First-principles data

## AgCuIn2S4(101) surface [I-4], S termination above In, from the bulk band edges
DFT-HSE06 results
EA: 4.92 eV

## m-HfO2, Hf-site Ti neighboring F at an interstitial site
DFT-HSE06 results
remark: Ti_Hf–F_i can rearrange into a lower defect; F_i can rearrange into a lower defect
binding energy of the complex for (Ti_Hf-F_i) (q = -1) formed from Ti_Hf (q = 0) + F_i (q = -1) (energy cost of separating the pair): 0.19 eV
binding energy of the complex for (Ti_Hf-F_i) (q = -2) formed from Ti_Hf (q = -1) + F_i (q = -1) (energy cost of separating the pair): -0.02 eV
binding energy of the complex for (Ti_Hf-F_i) (q = -3) formed from Ti_Hf (q = -2) + F_i (q = -1) (energy cost of separating the pair): -0.14 eV

## Ba5Si3(112) surface [P4/ncc], Ba termination above Ba and Ba
DFT-r2SCAN results
surface energy: 0.46 J/m2

## Ag7TaS6 [Pc], Ta-site W
r²SCAN with HSE06 band edges results
remark: further charges may be stable
(0/+1) charge transition level above the VBM: 1.24 eV
(0/+1) charge transition level below the CBM: 0.45 eV

## C6H4N4O3Zn [P21/c]
r²SCAN+rVV10 results
calculated Eg (monolayer): 3.23 eV
calculated minimum direct band gap of the monolayer: 3.25 eV

## ZnGa3ON3 [P1], N-site S, site 1a at 0.15 0.33 0.44
r²SCAN with HSE06 band edges results
remark: further charges may be stable
(0/+1) charge transition level below the CBM: 0.03 eV

## Bi10O12(SeO4)3 [C2], F on O's site, site 4c at 0.22 0.28 0.31, in equilibrium with the phases into which the crystal would decompose
r²SCAN with HSE06 band edges results
defect formation energy at the valence band maximum (q = +1): -1.39 eV
defect formation energy at the valence band maximum (q = 0): 1.19 eV
defect formation energy at the valence band maximum (q = -1): 2.19 eV

## CsSeCN [Pnma], (010) surface, ending in CsSeCN over CsSeCN
r²SCAN+rVV10 results
surface energy: 0.19 J/m2